[DFT (PBEsol)] Ta in Im-3m, Mn migration by the vacancy mechanism, path: the lowest for long-range travel, on Ta's site, paired with a vacancy of Ta (remark: it may have changed its form; this method missed its lab check): migration energy at -2% biaxial strain in the (110) plane for the most favorable orientation = 1.630 eV